Computed values

Q: What does r²SCAN give for BiCuS(2 0 1) surface (space group Pnma, no. 62) (slab: large)?
A: The E_ads(H) from r2SCAN is -0.02 eV, the E_ads(Cl) from r2SCAN is -0.88 eV and the difference in adsorption energies (H minus Cl) at the r²SCAN level is 0.86 eV.

Task: estimate the r²SCAN result for Co3Ge2Sb(0001) surface (space group P6/mmm, no. 191) (slab: large).
Answer: E_ads(H) from r2SCAN -0.91 eV, E_ads(Cl) from r2SCAN -1.30 eV and difference in adsorption energies (H minus Cl) at the r²SCAN level 0.39 eV

Q: What does r²SCAN give for Ni3ZnGaAl (space group P4mm, no. 99)?
A: The E_ads(H) from r2SCAN is -0.60 eV, the ΔE_CH3* (r2SCAN) is 0.72 eV and the r2SCAN adsorption energy of H relative to that of CH3 is -1.32 eV.

Task: estimate the r²SCAN result for the (0001) surface of Co2Pt5Cu2 (space group P-3m1) (slab: large).
Answer: E_ads(H) from r2SCAN -0.28 eV, ΔE_OOH* (r2SCAN) 4.40 eV and r2SCAN adsorption energy of H relative to that of OOH -4.68 eV

Q: What does r²SCAN give for CsTa2WTeSe3S2(1 0 0) surface (space group Pmm2, no. 25)?
A: The E_ads(H) from r2SCAN is 0.67 eV.

Q: What does r²SCAN give for Hf8Ti20Nb4CuC20S16(0001) surface (space group P3m1, no. 156) (slab: large)?
A: The E_ads(H) from r2SCAN is 0.27 eV, the ΔE_OH* (r2SCAN) is 0.83 eV and the r2SCAN adsorption energy of H relative to that of OH is -0.57 eV.

Task: estimate the r²SCAN result for the (112) surface of Co2NiSi (space group I-4m2) (slab: large).
Answer: E_ads(H) from r2SCAN -0.75 eV

Q: What does r²SCAN give for Ti2CuZnGe2(1 2 0) surface (space group Pmn2_1, no. 31) (slab: large)?
A: The E_ads(H) from r2SCAN is -0.32 eV.

Q: What does r²SCAN give for C40 TaSi2(11-21) surface (space group P6_222, no. 180) (slab: large)?
A: The E_ads(H) from r2SCAN is -0.33 eV.

Q: What does r²SCAN give for Cu2TeBr(01-18) surface (space group R3m, no. 160) (slab: large)?
A: The E_ads(H) from r2SCAN is -0.08 eV, the ΔE_CO* (r2SCAN) is -0.63 eV and the r2SCAN adsorption energy of H relative to that of CO is 0.55 eV.

Task: estimate the r²SCAN result for Co4Ge3As(0 0 1) surface (space group P-1, no. 2).
Answer: E_ads(H) from r2SCAN -0.39 eV, E_ads(S) from r2SCAN -1.13 eV and difference in adsorption energies (H minus S) at the r²SCAN level 0.75 eV

Task: estimate the r²SCAN result for CrFe2Pt4(0 0 1) surface (space group C2/m, no. 12) (slab: large).
Answer: E_ads(H) from r2SCAN -0.46 eV, E_ads(O) from r2SCAN 0.84 eV and difference in adsorption energies (H minus O) at the r²SCAN level -1.30 eV